Simulation summary

r2SCAN+rVV10 run on Ir2Pt2Ni3Al7 (space group P4/mmm) finished: theoretical electronic band gap = 0.00 eV